formula & system & functional & remark & result \\
\hline
pristine ruthenium (0001) substrate & O atom (in O3Ru; bonded to Ru, and to 2 Ru of the surface) of the adsorbed product of the step RuO4 → RuO3* + O*, coverage 0.99 per nm² & r²SCAN+rVV10 & the product may have lower forms & internuclear distance of the oxygen-ruthenium bond 1.96 Å; shortest O–Ru bond length to the surface 1.98 Å; O-Ru bond length to surface (max) 2.22 Å; z coordinate relative to the highest non-hydrogen atom of the slab without adsorbate 1.7 Å \\
clean NiSi(010) surface (indexed in Pnma with b as the shortest axis) & O atom (in O3Ru; bonded to Ru, and to 2 Ni of the surface) of reacted RuO4 (split into O3Ru (on Ni and Si) and O (on Si)), coverage 0.89 per nm² & r²SCAN+rVV10 & the thin slab distorts; the surface is metastable, as it has a lower form; other products may be lower & internuclear distance of the oxygen-ruthenium bond 1.94 Å; shortest O–Ni bond length to the surface 1.82 Å; O-Ni bond length to surface (max) 1.90 Å; z coordinate relative to the highest non-hydrogen atom of the slab without adsorbate 1.4 Å \\
Cl–Si(100)(2×1) with one Si–Cl bond per dimer atom & O atom (bonded to Ru; one of 2 alike) of intact adsorbed RuO4, coverage 0.85 per nm² & r²SCAN+rVV10 & at best metastable, as a reacted form is lower; a bond of the surface opens & internuclear distance of the oxygen-ruthenium bond 1.67 Å; z coordinate relative to the highest non-hydrogen atom of the slab without adsorbate 2.4 Å \\
pristine molybdenum (110) substrate & O atom (in O2Ru; bonded to Ru, and to 3 Mo of the surface; one of 2 alike) of reacted RuO4 (split into ORu (on Mo) and 3 × O (on Mo)), coverage 0.89 per nm² & r²SCAN+rVV10 & other products may be lower & internuclear distance of the oxygen-ruthenium bond 2.14 Å; shortest O–Mo bond length to the surface 2.06 Å; O-Mo bond length to surface (max) 2.18 Å; z coordinate relative to the highest non-hydrogen atom of the slab without adsorbate 1.4 Å \\
pristine copper (111) substrate & O atom (bonded to Ru) of intact adsorbed RuO4, coverage 1.14 per nm² & r²SCAN+rVV10 & - & internuclear distance of the oxygen-ruthenium bond 1.66 Å; z coordinate relative to the highest non-hydrogen atom of the slab without adsorbate 4.2 Å \\